{"formula": "tetragonal MoSi2 (molybdenum disilicide)", "sg": "No. 139", "case": "Rh solute, element-rich limits at μ_i = μ_i(pure element) or where a vacancy formation energy reaches zero, other compounds neglected", "xc": "PBEsol on r2SCAN geometries", "remark": "the same calculation in r2SCAN missed its lab check; may not be converged with the cell's size; this route is in doubt", "activation energy for Mo-vacancy-mediated diffusion at equilibrium under Mo-rich conditions, referenced to the most stable site [eV]": 9.66, "equilibrium E_a for Si-vacancy-assisted diffusion from the ground-state site, Mo-rich [eV]": 2.85, "equilibrium E_a for Mo-vacancy-assisted diffusion from the ground-state site, Si-rich [eV]": 7.86, "activation energy for Si-vacancy-mediated diffusion at equilibrium under Si-rich conditions, referenced to the most stable site [eV]": 6.46}
{"formula": "orthorhombic Mo2C (dimolybdenum carbide)", "sg": "No. 60", "case": "La solute, element-rich limits at μ_i = μ_i(pure element) or where a vacancy formation energy reaches zero, other compounds neglected", "xc": "optB86b-vdW on r2SCAN geometries", "remark": "the same calculation in r2SCAN missed its lab check", "activation energy for Mo-vacancy-mediated diffusion at equilibrium under Mo-rich conditions, referenced to the most stable site [eV]": 4.62, "equilibrium E_a for Mo-vacancy-assisted diffusion from the ground-state site, C-rich [eV]": 4.34}